Simulation summary

Q: What does HSE06 give for Ni2Pd2Au (Pmmn) (superlattice period 2 + 2)?
A: The density of states within about 0.4 eV of the Fermi energy is 0.325 states/eV per atom, the spin polarization near the Fermi level is -35.50 % and the largest single-site spin moment (m_max) is 1.012 μB.

Q: What does optB86b-vdW give for PdAg2Au2 (Pmmm) (1 + 1 superlattice)?
A: The density of states within about 0.4 eV of the Fermi energy is 0.320 states/eV per atom.

Q: What does optPBE-vdW give for Mo2FeCoIr4 (Pmmm) (2 + 2 superlattice)?
A: The formation energy from the elements is -0.19 eV atom⁻¹.

Task: estimate the r2SCAN result for TiAlB4 (P6/mmm) (2 + 2 superlattice).
Answer: computed band-gap energy 0.00 eV

Q: What does SevenNet-l3i5 (machine-learned potential) give for FeCo2Ir2ZnGa2 (P4mm) (1 + 1 superlattice)?
A: The maximum zone-centre phonon frequency ω_max of the modelled cell is 267.0 1/cm.

Q: What does r2SCAN give for Mg5Cd5Y2 (Pmmm) (superlattice period 1 + 1)?
A: The density is 5.193 g/cc, the mean nearest-neighbour distance is 3.057 Å, the cell parameter a is 4.388 Å, the lattice constant b is 4.743 Å, the unit-cell parameter c is 13.23 Å and the mean Mg–neighbor distance (12 nearest neighbors) is 3.188 Å.

Q: What does LDA give for CaMnAsH (P4/nmm) (remark: doubtful: it includes the strain energy of another functional's geometry)?
A: The formation energy from the elements is -0.72 eV atom⁻¹.

Task: estimate the HSE06 result for InBAl4P2Sb4 (Pmm2) (superlattice period 1 + 1).
Answer: computed band-gap energy 0.26 eV

Task: estimate the r2SCAN result for CaIrPtSiGe (Pmm2) (1 + 1 superlattice).
Answer: atomic volume 17.6 Å^3/atom

Q: What does PBEsol give for Mn2CoRhZn4 (P4/mmm) (superlattice period 1 + 1)?
A: The shear modulus (VRH average) is 56.34 GPa, the Hill-averaged Young's modulus is 149.9 GPa, the elastic stiffness c11 is 184.9 GPa, the elastic stiffness c12 is 141.8 GPa, the elastic stiffness c13 is 126.9 GPa and the elastic stiffness c33 is 171.1 GPa.

Task: estimate the rev-vdW-DF2 result for a two-dimensional (2D) nanosheet of NbS2H (parallel-stacked bilayer, S on top of S).
Answer: CBM depth below vacuum 4.55 eV

Q: What does r2SCAN give for FeCo2Ni2 (P4/m) (superlattice period 1 + 1)?
A: The density of states within about 0.4 eV of the Fermi energy is 0.804 states/eV per atom, the spin polarization near the Fermi level is -63.65 % and the largest single-site spin moment (m_max) is 2.962 μB.

Q: What does PBEsol give for LaAuCuGaSn (Pma2) (superlattice period 2 + 2)?
A: The formation energy from the elements is -0.59 eV atom⁻¹.

Q: What does evGW@r2SCAN give for Mg3ZnSe4 (P-43m)?
A: The median photon energy of the optical transitions is 8.010 eV.

Q: What does SevenNet-0 (machine-learned potential) give for Ti4Zn2ON (C2/m) (2 + 2 superlattice)?
A: The shear modulus (VRH average) is 59.62 GPa, the Hill-averaged Young's modulus is 157.6 GPa, the isotropic Poisson ratio (VRH) is 0.322, the speed of sound (longitudinal, polycrystalline) is 6.284 km/s, the polycrystalline transverse sound velocity is 3.220 km/s and the Debye temperature derived from elastic moduli is 460.1 K.

Q: What does r2SCAN give for Nb2MoCu (P4/mmm)?
A: The formation energy from the elements is 0.01 eV atom⁻¹.

Q: What does r2SCAN give for YBiIn2O6 (P-3m1) (1 + 1 superlattice)?
A: The atomic volume is 14.7 Å^3/atom.

Q: What does HSE06 give for TiNbBi (P4/nmm)?
A: The formation energy from the elements is -0.09 eV atom⁻¹.

Q: What does PBEsol give for CuRuAl2 (P4/mmm) (superlattice period 2 + 2)?
A: The density of states within about 0.4 eV of the Fermi energy is 0.403 states/eV per atom.

Task: estimate the HSE06 result for mercury(II) cyanamide (HgCN2) (R-3m).
Answer: density 7.072 g/cc, mean nearest-neighbour distance 1.527 Å, cell parameter a 3.677 Å, unit-cell parameter c 14.47 Å and mean Hg–neighbor distance (6 nearest neighbors) 2.432 Å

Task: estimate the r2SCAN result for Rb2Cd2SbBi (P4mm).
Answer: formation energy from the elements -0.47 eV atom⁻¹

Q: What does PBEsol give for BaSrCaMg (Pmm2) (3 + 3 superlattice)?
A: The atomic volume is 42.6 Å^3/atom.

Q: What does LDA give for HfZrGa2Sn4 (Cmmm) (1 + 1 superlattice) (remark: doubtful: differences from other cells or methods may come from unequal k-meshes, smearings or other settings)?
A: The density of states within about 0.4 eV of the Fermi energy is 0.599 states/eV per atom.

Task: estimate the rev-vdW-DF2 result for Hf2I5Br (Amm2).
Answer: computed band-gap energy 0.00 eV